Computed values

| Compound | Space group | Theory | Average volume per atom [Å^3/atom] |
|---|---|---|---|
| Y3N2Cl | P6_3/mmc | r²SCAN | 17.0 |